Crystal & Symmetry & System & Functional & Remark & Result \\
\hline
ordered Ba$_{1.5}$Sr$_{0.5}$FeO$_3$ & C2 & - & GGA-PBEsol & - & density of states within about 0.4 eV of the Fermi level 0.416 states/eV per atom; spin polarisation near the Fermi level -71.82 %; largest spin moment on one atom 2.652 μB \\
Sn$_2$GeTeSe$_3$ & P1 & P1 order with 42% unlike pairs & BEEF-vdW & - & density of states within about 0.4 eV of the Fermi level 0.362 states/eV per atom \\
ordered ZrSe$_{1.5}$Te$_{0.5}$ & P-6m2 & - & HSE06+D3(BJ) & - & density of states within about 0.4 eV of the Fermi level 0.225 states/eV per atom \\
SrPd$_4$O$_8$ & R-3m & +1.5% biaxial strain in the (0001) plane & BEEF-vdW & doubtful: the average over energy may be far from the value at the Fermi level itself, and can even change the other way & density of states within about 0.4 eV of the Fermi level 0.790 states/eV per atom \\